First-principles data

formula  system  theory  remark  result
OH-terminated 4H-SiC(0001) (one OH per surface Si atom)  MoF6 adsorbed, supercell area of 0.98 nm²  optB88-vdW//r2SCAN+rVV10  not checked against measurements; an electron probably moves on adsorption; on the hexagonally stacked one of this polytype's two terraces  adsorption energy of the intact molecule, negative when bound -0.39 eV
Si(001)-(2×1) with all other surface sites capped by Cl  reaction PH2C(CH3)3(g) → PHC(CH3)3* + H* (dissociative adsorption) at the two atoms of one dimer (bare Si and bare Si), surface supercell of 2.36 nm²  transition-state theory on r2SCAN+rVV10  this method missed its lab check on barriers  log10(k/s⁻¹) from the adsorbed state at 400 °C 7.0; log10(k/s⁻¹) from the adsorbed state at 600 °C 8.4; log10(k/s⁻¹) from the adsorbed state at 800 °C 9.3; log10(k/s⁻¹) from the adsorbed state at 1000 °C 9.9
gaseous SeCl4  name: selenium tetrachloride  ωB97M-V//ωB97X-D3(BJ)  -  Cl 3p character of the orbital vacated on vertical ionization 84 %; Se 4s character of the orbital vacated on vertical ionization 8 %; Se 4p character of the orbital vacated on vertical ionization 7 %; RMS radius of the vertically ionized orbital 2.4 Å
amorphous InGaZnO4 (a-InGaZnO4)  In atom (bonded to 6 O; 3.78 Å from the defect) at interstitial H (charge -1; as H on metal; nearest metals Ga at 1.6 Å, Ga at 2.1 Å, Zn at 3.3 Å, In at 3.3 Å and Ga at 3.3 Å)  LAK on r2SCAN geometries  such values missed their lab check, which had only other elements; a learned potential made the glass; usually not the lowest form at this charge  ¹¹⁵In nuclear quadrupole coupling constant (C_Q) 294 MHz
bare TiN(100)  N atom (bonded to 2 H and N, and to Ti of the surface; one of 2 alike) of intact adsorbed N2H4, coverage 0.86 per nm²  PBEsol ΔSCF on r2SCAN+rVV10 geometries  its lab check passed, but had no case like this  binding energy of the N 1s photoemission line (zero at the Fermi level, calibrated using one measured line) 401.51 eV; ΔEB(N 1s) relative to the substrate line 4.07 eV
ZnO (zinc oxide)  substitutional Si on the O site (SiO)  hybrid DFT (HSE06)  -  minimum Si–O interatomic distance in charge state +4 1.65 Å; displacement of Si from the lattice site in charge state +4 2.14 Å; minimum Si–O interatomic distance in charge state +2 1.67 Å; displacement of Si from the lattice site in charge state +2 2.59 Å
P42/nmc tetragonal ZrO2, La on 12.5% of cation sites, compensating O vacancies on 3.12% of O sites  Zr28La4O62 SQS supercell, one configuration, matched to the polar phase's (001) plane at 0% biaxial strain, own lowest-energy orientation  r2SCAN+rVV10  not checked against measurements; the tetragonal cell is distorted, and is tetragonal only on average  short lattice constant of the pseudocubic cell 5.140 Å; pseudocubic lattice parameter bpc, with apc ≤ bpc ≤ cpc 5.147 Å; largest pseudocubic lattice parameter 5.275 Å
bare TiSi2 (C54) (001)  tricarbonyl(trimethylenemethane)ruthenium adsorbed on a full inhibitor layer of trimethoxy(propyl)silane (bound by Si(nPr)(OMe)3 → SiC5H13O2* + CH3O*; 1.3 per nm²), supercell area of 1.57 nm²  transition-state theory on optB88-vdW//r2SCAN+rVV10  not checked against measurements; the slab has a lower form; with estimated vibrations  activation energy for molecular desorption from the Arrhenius equation at 250 °C 0.85 eV; log10 of the rate constant for non-dissociative desorption in s⁻¹ at 150 °C 9.1; log10 of the rate constant for non-dissociative desorption in s⁻¹ at 250 °C 11.0; log10 of the rate constant for non-dissociative desorption in s⁻¹ at 350 °C 12.3
oxygen outdiffusion at the palladium (100) surface  O coverage 1.6 nm⁻², lowest-energy subsurface site (depth ≤ 2.15 Å) → lowest-energy adsorption site  rev-vdW-DF2  -  effective barrier for the overall process, ZPE not included 0.07 eV; zero-point energy correction to the barrier -0.02 eV; prefactor of the rate constant at 300 °C 7.5e+12 s⁻¹
the gas-phase dissociative ionization e⁻ + Si(NEtMe)(OMe)3 → Si(OMe)3 + NEtMe⁺ (rearranged) + 2 e⁻  -  B2GP-PLYP-D3(BJ)//ωB97X-D3(BJ)  not checked against measurements  thermochemical threshold at 0 K 9.51 eV
gaseous InMe2⁻  singlet, anion of: dimethylindium  ωB97X-D3(BJ)  -  In(center)–C(ligand) distance 2.286 Å; C–In–C angle 92 deg
amorphous Ga2O3 (a-Ga2O3)  O atom (bonded to 3 Ga; 2.58 Å from the defect) at interstitial H (charge -1; as H on metal; nearest metals Ga at 1.5 Å, Ga at 2.9 Å, Ga at 2.9 Å, Ga at 3.0 Å and Ga at 3.0 Å)  DFT (r2SCAN)  not checked against measurements; a learned potential made the glass; usually not the lowest form at this charge; includes a lasting rearrangement of the glass; without the cell's charged background, about 0.2 eV higher per unit of positive charge; with the core hole its sign may differ  initial-state contribution to the O 1s binding energy shift from the average over O atoms in the defect-free film 0.13 eV; O 1s BE shift (initial state only, same atom, defective minus pristine) 0.10 eV